Simulation summary

According to DFT-PBEsol, a neutral gallium-site vacancy (site 2 of 6) in Ga6N5As (Cm, #8) (relative to the pure elements, supercell of 24 atoms) (remark: doubtful: a label or description may not fit the structure that was computed) has a formation energy of 1.78 eV.

According to MACE-MPA-0 (machine-learned potential), magnesium nickel oxide (Mg2NiO3) (P-3m1, #164) has a volume of 9.7 Å³ per atom.

At the MS-PBEl level, LiSc2RuO6 (P21/c) (remark: not the ground state) shows a largest spin moment on one atom of 2.008 μB.

At the DFT-PBEsol level, In4AlN2As3 (R3m, #160) shows a density of states within about 0.2 eV of the Fermi level of 0.144 states/eV per atom, a shear modulus (Hill average) of 28.26 GPa, a Young's modulus (Hill average) of 75.30 GPa, an elastic constant C11 of 113.9 GPa, an elastic constant C12 of 51.50 GPa and an elastic constant C13 of 48.89 GPa.

At the DFT (LDA) level, a neutral magnesium-site vacancy (next to 4 Ga and 8 Mg) in Mg6GaSn intermetallic (P4/mmm, #123) (relative to the pure elements, supercell of 32 atoms) shows a formation energy of 0.60 eV.

According to GFN1-xTB (tight binding), selenium incorporated on the sulfur sublattice in 1T-NbS2 (12.5% Se doping) (remark: doubtful: it relaxed to a cell whose proportions differ from the given one's by over 8%) has a density of states within about 0.4 eV of the Fermi level of 0.994 states/eV per atom.

At the SevenNet-0 (machine-learned potential) level, neutral lanthanum on the iridium site (site 3 of 3) in lanthanum titanium iridium phosphide (La2TiIr4P3) (P-4m2, #115) (relative to the pure elements, supercell of 30 atoms) shows a formation energy of 2.29 eV.

According to DFT-HSE06, NaBGeO4 (I-4, #82) has a calculated band gap of 6.53 eV.